Within r²SCAN+rVV10, P(OMe)3 adsorbed on bare Cu(111) (not dissociated, surface concentration 1.14E14 cm-2) is found to have a deformation energy of the surface of 0.05 eV, a deformation energy of the adsorbate of 0.09 eV, an interaction energy of the deformed adsorbate and surface of -1.89 eV and a nonlocal dispersion term of the adsorption energy of -0.58 eV.
H2 on 4H-SiC(0001) terminated by one OH group per surface Si atom (not dissociated, surface concentration 1.02E14 cm-2) was studied in r²SCAN+rVV10 (remark: an idealized termination), where its deformation energy of the surface equals 0.00 eV, its deformation energy of the adsorbate equals 0.00 eV, its interaction energy of the deformed adsorbate and surface equals -0.05 eV, its nonlocal dispersion term of the adsorption energy equals -0.03 eV, its zero-point energy change on adsorption equals 0.05 eV and its highest harmonic wavenumber of the adsorbate equals 4391 cm-1.
Within r²SCAN+rVV10, tBuNHNH2 adsorbed on hydroxylated α-Al2O3(0001), with 15.3 bridging OH per nm² (coverage 0.73 per nm², intact) is found to have a deformation energy of the surface of 0.06 eV, a deformation energy of the adsorbate of 0.05 eV, an interaction energy of the deformed adsorbate and surface of -1.02 eV and a nonlocal dispersion term of the adsorption energy of -0.35 eV.
Within r²SCAN+rVV10, SiH(NMe2)3 adsorbed on bare NiSi(010), in the setting Pnma, whose b is the shortest axis (not dissociated, surface concentration 0.89E14 cm-2) (remark: the thin slab distorts; the surface is metastable, as it has a lower form; at best metastable, as a reacted form is lower in r2SCAN+rVV10) is found to have a deformation energy of the surface of 0.31 eV, a deformation energy of the adsorbate of 1.89 eV, an interaction energy of the deformed adsorbate and surface of -4.13 eV and a nonlocal dispersion term of the adsorption energy of -0.82 eV.